TASK predicts that tetragonal SnCs2ClBr5 [I4mm, tetragonal] has a me* of 0.69 m₀.

PBEsol predicts that CsLaSe2 [P-3m1] has a me* of 0.58 m₀.